Calculated properties

DFT-PBEsol gives Ca3Pd2Ag in P4/mmm, #123 an E_form of -0.52 eV atom⁻¹. MS-PBEl gives Pd2SeTeS2 in P1, #1 (remark: doubtful: it includes the strain energy of another functional's geometry) an E_form of -0.19 eV atom⁻¹. DFT (r2SCAN) predicts that Mn3V9Si4 in Pm-3m, #221 (remark: doubtful) has an E_form of -0.22 eV atom⁻¹. rVV10 predicts that a free-standing 2D crystal of Hf2ZrSn2S10 in Cm, #8 (1-layer) has an E_form of -1.09 eV atom⁻¹. hybrid DFT (HSE06) predicts that Sr4Cu4Si7Ge in Cm, #8 (remark: doubtful: it includes the strain energy of another functional's geometry) has an E_form of -0.32 eV atom⁻¹. PET-OMAD-S (machine-learned potential) predicts that RhB in P63/mmc has an E_form of -0.44 eV atom⁻¹. MS-PBEl predicts that TiBi in P213, #198 (remark: doubtful: it includes the strain energy of another functional's geometry) has an E_form of -0.21 eV atom⁻¹. hybrid DFT (HSE06) gives Ba2YS3 in P-3m1, #164 (remark: doubtful: it includes the strain energy of another functional's geometry) an E_form of -2.23 eV atom⁻¹. rVV10 predicts that a free-standing 2D crystal of Bi2SSeI2 in Pm, #6 (1-layer) has an E_form of -0.53 eV atom⁻¹. DFT (r2SCAN) predicts that BaSc2S3 in P-3m1, #164 has an E_form of -2.17 eV atom⁻¹. DFT (LDA) gives Pt3Zn2 in P4/mmm, #123 (remark: doubtful: it includes the strain energy of another functional's geometry) an E_form of -0.44 eV atom⁻¹. vdW-DF2 gives LaY3PtCu3 in Pmm2, #25 an E_form of -0.59 eV atom⁻¹. DFT (LDA) predicts that In6AlGa3P10 in C2, #5 (remark: doubtful: it includes the strain energy of another functional's geometry) has an E_form of -0.29 eV atom⁻¹. RPA@r²SCAN gives Li2TiF6 in P-31m, #162 (remark: doubtful: it includes the strain energy of another functional's geometry) an E_form of -3.36 eV atom⁻¹. SCAN+rVV10 predicts that Zr3C2N in P-3m1, #164 (remark: doubtful: it includes the strain energy of another functional's geometry) has an E_form of -1.44 eV atom⁻¹. rMS-RPBEl gives SrCaIrGaO6 in Cm (remark: doubtful: it includes the strain energy of another functional's geometry) an E_form of -1.71 eV atom⁻¹.